Calculated properties

Q: What does PBE give for ordered CdS0.4Se0.4Te0.2 (I-4m2, tetragonal)?
A: The electron effective mass is 0.06 electron masses.

Task: estimate the SCAN result for RbCdF3 (Pm-3m) (on the lattice of CsCdF3).
Answer: electron effective mass 0.44 electron masses